First-principles data

ωB97X-D3(BJ) run on gas-phase proton-transfer reaction InF3 + H2O2 → In(OOH)F2 + HF finished: In-F distance (reacting bond in the first reactant) = 1.92 Å, In-F Mayer bond order (reacting bond in the first reactant) = 0.91, Hirshfeld charge on the In in the first reactant = 0.99 e, H-O distance (reacting bond in the second reactant) = 0.97 Å, H-O Mayer bond order (reacting bond in the second reactant) = 0.98
ωB97X-D3(BJ) run on reactant adduct in the vapor-phase protolysis step InF2I + HI → InFI2 + HF, multiplicity: singlet finished: In-F distance (bond that the reaction breaks) = 1.96 Å, In-F Mayer bond order (bond that the reaction breaks) = 0.79, H-I distance (bond that the reaction breaks) = 1.61 Å, H-I Mayer bond order (bond that the reaction breaks) = 0.95, In-I distance (bond that the reaction forms) = 2.93 Å, In-I Mayer bond order (bond that the reaction forms) = 0.37